Simulation summary

We ran RPBE on rescaled rev-vdW-DF2 geometries on out-diffusion of oxygen at the stepped (211) surface of rhodium (initial state: most stable site 2.15–4.3 Å deep, final state: most stable subsurface site down to 2.15 Å, moving atom: the most weakly adsorbed of 4 O per cell (5.6 nm⁻²), others remain adsorbed) (remark: not checked against measurements) and found that its overall electronic energy barrier (w/o ZPVE) is 1.04 eV.

We ran rev-vdW-DF2//r2SCAN+rVV10 on the etch step (*O)3Si(OSi(CH3)3) + HF(g) + H2O(g) → (*O)2SiF(OSi(CH3)3) + *OH + H2O(g) (HF breaking the Si-O back bond, with H2O as the proton's relay) on amorphous SiO2 terminated by -OSi(CH₃)₃ at 2.1 nm⁻² and -OH at 2.1 nm⁻² (scission of the 1.61 Å bond at the Si with starting Si-O bonds of 1.59, 1.61, 1.65 and 1.65 Å, in-plane cell area 1.45 nm²) (remark: not checked against measurements; one patch of a glass that a learned potential made; one site of one small amorphous model) and found that its simultaneous adsorption energy of both reactant molecules (below zero when bound) is -1.08 eV, its energy of the separated products relative to the separated reactants is -0.15 eV, its ΔE_rxn (separated reactants → separated products, best site found) is -1.42 eV and its ΔE (separated reactants → adsorbed products) is -0.59 eV.

We ran r2SCAN+rVV10 on the reaction O-H* + O-SiH2(NEt2)* → (O)2SiH2* + HNEt2 (later ligand exchange; following O-H* + SiH2(NEt2)2 → O-SiH2(NEt2)* + HNEt2; the grafted Si is bonded to one O of the surface) on OH- and H-passivated Si(100)-2×1 with one of each per dimer, lined up on opposite sides of the dimer row (simulation cell of area 1.18 nm²) (remark: may be largely strain) and found that its ZPVE correction to the reaction energy to the separated products is 0.02 eV.

When the cleavage by aqueous HF of the Si–N bond of SiF2-NH in cyclic SiF2NH(SiH2NH)3, a cluster model for silicon nitride (associative attack at 1 molar etchant, with 3 more water molecules included explicitly) is calculated with LC-ωPBE-D3(BJ)/SMD//B3LYP-D4 (remark: this method missed its lab check), the free energy of adduct intermediate IM3 with respect to the isolated reactants at 25 °C is 7.2 kJ/mol, the G(INT4, adduct) − G(separated reactants) at 25 °C is 9.5 kJ/mol, the Gibbs energy ΔG of the 3-fold H-transfer transition state TS4 referenced to the separate reactants at 25 °C is 22.2 kJ/mol, the relative Gibbs energy of intermediate 5 (adduct, 25 °C, separated reactants = 0) is -53.9 kJ/mol, the free energy of TS5 (Si-N bond breaking) at 25 °C with respect to the separated reactants is -14.4 kJ/mol and the product-complex free energy at 25 °C, referenced to the free reactants is -46.8 kJ/mol.

When titanium-doped ZrO2 in the polar Pca2_1 phase, Ti on 12.5% of cation sites (film orientation (001), biaxial strain 0%, one Zr28Ti4O64 SQS, switching path: uniform, via tetragonal) is calculated with PBEsol (remark: the same calculation in r2SCAN+rVV10 missed its lab check; real films switch at far lower fields), the forward intrinsic coercive field (maximum-slope estimate from the switching path) is 9.7 MV/cm and the ideal coercive field from the steepest point of the switching energy profile, backward is 9.7 MV/cm.

We ran ωB97M-V//r2SCAN+rVV10 on acetic acid adsorbed on bare tetragonal SrTiO3(001), TiO2-ended (associative (non-dissociative) adsorption at 0.83 nm⁻²) (remark: the real surface's reconstruction is left out; at best metastable, as a reacted form is lower in r2SCAN+rVV10) and found that its E_slab+ads − E_slab − E_ads,free is -1.37 eV.

We ran r2SCAN ΔSCF on r2SCAN+rVV10 geometries on a surface O atom (bonded to Zn, and to C of the adsorbate; accepting an H bond from O; 0.6 Å above the adsorbate-free surface's top heavy atom) beside intact adsorbed acetylacetone (enol) on ZnO(0001) (wurtzite, hydroxylated, 5.6 bridging OH/nm²) (adsorbed at an areal density of 0.92/nm²) (remark: the slab has an unscreened polarization field; the slab's own field lowers the top's lines by roughly 0.2 eV against the substrate's; at best metastable, as a reacted form is lower; a bond of the surface opens) and found that its O 1s core ionization energy (relative to the vacuum level of the surface with no adsorbate, calibrated using one experimental peak) is 534.14 eV, its O 1s BE shift from the substrate signal is 0.86 eV and its O 1s CLS in the initial-state approximation, relative to the substrate peak is -0.15 eV.

When an interface-adjacent H interstitial in the Al2O3/Al0.25Ga0.75N(0001) heterostructure (N-face (000-1) Al0.25Ga0.75N against Al2O3, interface 2, 0.9 Å into the Al0.25Ga0.75N, neighbours 1 N (charge +1) or 2 Al (charge -1)) is calculated with HISS (remark: one site in one model; shallow levels aren't counted; its depth differs with its charge), the equilibrium trap charge state with the Fermi level at E_v of Al0.25Ga0.75N is 1 e and the q (E_F at Al0.25Ga0.75N CBM) is -1 e.

We ran RPBE//r2SCAN+rVV10 on the reaction Hf* + F* + CH3OH(g) → Hf(OCH3)* + HF(g) at a top Hf atom (originally bonded to 6 F; already out on the surface, 6.3 Å from its lattice site) on fluorinated monoclinic HfO2(-111), with 18.3 F per nm² (in a rebuilt form of the surface, 1.31 nm² cell) (remark: not checked against measurements; includes a rearrangement of the surface; the surface has many rebuilt forms, and lower ones may exist; the surface is metastable, as it has a lower form) and found that its reaction energy of the ligand's uptake is 1.44 eV.

When a substitutional Pb impurity at the Hf site (Pb(Hf)) in monoclinic hafnia (charge +1, spin 1/2, about C1 symmetry, nucleus: O with 3 Hf at 2.04 to 2.16 Å, 2.72 Å from the atom with the most spin) is calculated with r2SCAN on HSE06 geometries, the electric quadrupole interaction constant eQV_zz/h of O-17 is -1.67 MHz and the integrated spin magnetization in the atom's Voronoi volume is 0.097 electrons.

We ran harmonic transition-state theory on r2SCAN+rVV10//rev-vdW-DF2 on the reaction Ru(acac)2(CO)2* → Ru(acac)2(CO)* + CO* on Al-terminated RuAl(100) precovered with 1.9 acac per nm² (1.61 nm² cell, acac: acetylacetonate) (remark: the same calculation in rev-vdW-DF2 missed its lab check on clean surfaces' barriers; an adsorbed state may be short-lived; may be too fast, as any rise to the separated fragments isn't counted) and found that its log10 of the forward rate constant in s⁻¹ at 200 °C is 0.1, its log10 of the forward rate constant in s⁻¹ at 300 °C is 2.3 and its log10 of the forward rate constant in s⁻¹ at 400 °C is 3.9.

When an O atom (bonded to 3 In and 1 Zn at 1.87 to 2.27 Å) in amorphous InGaZnO_x (In/Ga/Zn molar ratio 3/1/1) (undefected host, quenched structure no. 7) is calculated with r2SCAN (remark: such values missed their lab check; a learned potential made the glass), the C_Q(¹⁷O) is 2.69 MHz and the η_Q is 0.87.